tetragonal CdZnTe2(100) [zincblende (110)]/monoclinic PbTi3O7(100) by r2SCAN+rVV10 → work of separation 0.29 J/m², shortest distance across 2.26 Å, interface dipole 0.83 eV